Computed values

MgRuO$_{4}$ (P2/c), (110) facet, outermost layer 2 O (out of 3 O), subsurface O (out of 3 O) and O, from the bulk band edges by DFT-r2SCAN -> ionization potential (IP) 6.31 eV
orthorhombic-I ZrO2 (Pbca) by DFT-r2SCAN -> nearest-neighbour bond length d(Zr–O) 2.05 Å
wolframite-type GaTaO$_{4}$, vanadium incorporated on the tantalum sublattice by r²SCAN with HSE06 band edges (remark: further charges may be stable) -> number of unpaired spins in charge state -2 2, number of unpaired spins in charge state -3 3
BaMo2(PO4)3 (R-3c), (10-11) surface, ending in O over 2 O by DFT-r2SCAN -> workfunction 4.85 eV